DFT results

| formula | symmetry | theory | result |
|---|---|---|---|
| RbMo2PoO8 | C2/c | r2SCAN | Mo-projected spin moment magnitude from a calculation with spin-orbit coupling 0.04 μB; total spin magnetic moment with spin-orbit coupling 0.22 μB per formula unit |
| tetragonal Bi1 P1 Rb2 Yb2 | P4mm | r²SCAN+rVV10 | cell volume per atom 36.3 A^3/atom |
| monoclinic F3 Mn2 O1 | C2/m | r²SCAN+U | saturation magnetization 1.13 T; degree of spin polarisation at the Fermi energy 100 % |
| orthorhombic Ir2 Ni1 | Immm | r2SCAN | first-neighbor distance r(Ir–Ir) 2.59 angstrom; first-neighbor distance r(Ni–Ir) 2.63 angstrom |
| tetragonal Al4 Si3 Sr2 Zn1 | P-4m2 | r2SCAN | cell volume per atom 20.6 A^3/atom |
| triclinic Ca3 Cr2 La1 O12 Ti2 | P1 | r²SCAN+U | electron density-of-states effective mass 8.5 m₀; effective density of states in the conduction band at 300 K 6.2e+20 cm^-3; splitting between the lowest CB and the next like-spin CB 1.87 eV; hole effective mass 2.0 m₀; hole DOS effective mass 6.9 m₀; effective density of states in the valence band at 300 K 4.5e+20 cm^-3 |
| TaVNi14 | P4/mmm | r2SCAN | V-projected spin moment magnitude from a calculation with spin-orbit coupling 0.51 μB; total spin magnetic moment with spin-orbit coupling 4.56 μB per formula unit |
| monoclinic Co3 Sb4 Sc4 | Pm | r2SCAN | formation energy -0.72 eV/atom |